DFT results

With PBE, we obtain for a neutral P vacancy (site 3 of 4) in monoclinic Al₃In₃P₄As₂ (Cm) (36-atom cell, chemical potentials of the pure elements) (remark: doubtful: it includes the strain energy of another functional's geometry) a defect formation energy of 2.5 eV.